Calculated properties

At the r²SCAN+rVV10 level, atomic N adsorbed on bare NiO(100) (coverage 0.73 per nm²) (remark: no Hubbard U; a bond of the surface opens) shows a minimum N-Ni distance between adsorbate N and surface Ni of 1.87 Å and a minimum N-O distance between adsorbate N and surface O of 1.33 Å. According to vdW-DF2, NH₂/Ni(100), clean surface (coverage 1.04 per nm², intact) has a minimum N-Ni distance between adsorbate N and surface Ni of 1.96 Å.